Calculated properties

When the reaction O-Zr(NMe2)3* + O3 → O-Zr(NMe2)2(NMeCH2-OOOH)* (oxidant's insertion; following O-H* + Zr(NMe2)4 → O-Zr(NMe2)3* + HNMe2; the grafted Zr is bonded to one O and one OH of the surface) on α-cristobalite SiO2(101) with 4.9 single silanols per nm² (1.63 nm² cell) is calculated with r2SCAN+rVV10 (remark: an electron probably moves on adsorption; its electronic state is in doubt; the starting surface has a lower form; the surface has already gained unpaired spins), the ΔE_ZPE of adsorption, prior to reaction is 0.06 eV.